Computed values

## tetragonal InCo2Zr2 (space group P4/mbm)
DFT-LDA results
density of electronic states g(E) within roughly 0.2 eV on either side of the Fermi level: 0.891 states/eV per atom

## tetragonal ordered NiGe0.4Si0.6 (space group P4/mmm)
DFT (PBE) results
density of electronic states g(E) within roughly 0.2 eV on either side of the Fermi level: 0.340 states/eV per atom

## BaCu3Ga4 (space group P4/mmm)
DFT (PBE) results
density of electronic states g(E) within roughly 0.2 eV on either side of the Fermi level: 0.450 states/eV per atom

## AgSn2 (space group I4/mmm)
DFT (PBEsol) results
density of electronic states g(E) within roughly 0.2 eV on either side of the Fermi level: 0.390 states/eV per atom
average Fermi velocity: 9.934 10⁵ m/s

## rhombohedral Nb3N2 (space group R-3m), +3% biaxial strain parallel to (0001)
DFT-LDA results
density of electronic states g(E) within roughly 0.2 eV on either side of the Fermi level: 0.523 states/eV per atom

## tetragonal ReWO6 (space group P4/mmm), at 12 GPa
LAK results
density of electronic states g(E) within roughly 0.2 eV on either side of the Fermi level: 0.162 states/eV per atom

## rhombohedral MoNbTi2C4 (space group R3m)
DFT-LDA results
density of electronic states g(E) within roughly 0.2 eV on either side of the Fermi level: 0.394 states/eV per atom

## tetragonal RuHfBa2O6 (space group P4/mmm), +0.8% biaxial strain parallel to (001)
DFT (PBEsol) results
remark: not the ground state
density of electronic states g(E) within roughly 0.2 eV on either side of the Fermi level: 0.408 states/eV per atom
spin polarisation near the Fermi level: 2.27 %
maximum atom-resolved spin moment: 0.981 μ_B

## HgBiO2 (space group P63/mmc)
WC results
density of electronic states g(E) within roughly 0.2 eV on either side of the Fermi level: 0.583 states/eV per atom

## tetragonal CuNiCo (space group I4mm), uniaxial strain ∥ [110]: +1%
DFT (PBEsol) results
density of electronic states g(E) within roughly 0.2 eV on either side of the Fermi level: 0.874 states/eV per atom
average Fermi velocity: 3.229 10⁵ m/s
spin polarisation near the Fermi level: -63.92 %
maximum atom-resolved spin moment: 1.670 μ_B
elastic strain energy: 0.531 meV/atom
uniaxial stress σ (positive in tension): 1.565 GPa

## cubic Cs2SeBrF6 (space group Fm-3m)
optB88-vdW results
density of electronic states g(E) within roughly 0.2 eV on either side of the Fermi level: 0.428 states/eV per atom

## monoclinic Ga2B3N3Sb2 (space group Cm)
DFT (PBE) results
density of electronic states g(E) within roughly 0.2 eV on either side of the Fermi level: 0.175 states/eV per atom

## trigonal NbTaCN (space group P3m1), +2.4% equibiaxial strain in (0001), other strain components zero
optB88-vdW results
density of electronic states g(E) within roughly 0.2 eV on either side of the Fermi level: 0.671 states/eV per atom

## monoclinic V3WSi2Ge2 (space group Pm), [010]–[100] shear strain: +4.5%
DFT (PBEsol) results
density of electronic states g(E) within roughly 0.2 eV on either side of the Fermi level: 0.645 states/eV per atom
elastic strain energy: 0.527 meV/atom
shear stress: 0.353 GPa

## rhombohedral Pd2ZrSrAs2 (space group R3m)
DFT (PBEsol) results
density of electronic states g(E) within roughly 0.2 eV on either side of the Fermi level: 0.119 states/eV per atom

## cubic LaAs (space group Fm-3m), keeping the LaP lattice
revPBE results
remark: doubtful
density of electronic states g(E) within roughly 0.2 eV on either side of the Fermi level: 0.110 states/eV per atom